Mo(110) with 0.9 Br per nm² on its terrace, etch step *Mo + *Br → MoBr(g) (the Mo is an adatom, and takes Br from the terrace), 1.12 nm² cell; transition-state theory on rev-vdW-DF2//r²SCAN+rVV10 (remark: not checked against measurements; a higher saddle may lie on the way; a lower path may exist; the products lie above the transition state); lg(k/s⁻¹) for passage over the barrier at 25 °C: 4.3; lg(k/s⁻¹) for passage over the barrier at 250 °C: 7.8; lg(k/s⁻¹) for passage over the barrier at 600 °C: 9.7
α-cristobalite SiO₂(101) with 4.9 Q³ silanols/nm², surface O atom (bonded to H and Si, and to Hf of the adsorbate; 0.1 Å above the adsorbate-free surface's top heavy atom) beside the adsorbed product of the step O-Hf(C5H5)(NMe2)2* + H → O-Hf(C5H5)(NMe2)* + HNMe2 (earlier: HfCp(NMe2)3 binds at O-H and loses NMe2 as HNMe2), at a coverage of 0.61/nm²; r²SCAN ΔSCF on r²SCAN+rVV10 geometries (remark: its lab check passed, but had no case like this; the product may have lower forms; less sure, as electrons probably drifted into a level that the hole pulls down); O 1s binding energy (referenced to the vacuum level of the adsorbate-free surface, calibrated to one measured line): 539.10 eV; O 1s binding energy shift relative to the substrate peak: 1.13 eV; final-state component of the O 1s CLS (referenced to the substrate line): -0.14 eV
Sr₃In₁₁ (space group Immm, orthorhombic), r2SCAN-optimized geometry with lattice parameters a < b < c; r²SCAN + SOC + Boltzmann transport with a constant relaxation time (remark: the same calculation in r2SCAN missed its lab check on Hall coefficients for a constant mean free path; a component's sign depends on the scattering that is assumed); ordinary Hall effect (OHE) coefficient in a weak a-axis magnetic field at 295 K (negative for electrons): 4.86 ×10⁻¹⁰ m³/C; weak-field ordinary Hall coefficient at 295 K with the magnetic field along the b axis: 6.17 ×10⁻¹⁰ m³/C; weak-field ordinary Hall constant at 295 K for a c-axis field (positive if hole-like): 1.33 ×10⁻¹⁰ m³/C; ordinary ⟨R_H⟩ (295 K, B → 0, orientation average): 4.12 ×10⁻¹⁰ m³/C
amorphous indium gallium zinc oxide with an atomic ratio of In:Ga:Zn = 1:3:2, Ga atom (bonded to 4 O at 1.80 to 1.86 Å), no defects, quench #2; HSE06 on r²SCAN geometries (remark: such values missed their lab check; a learned potential made the glass); ⁷¹Ga quadrupole coupling constant (C_Q): -14.4 MHz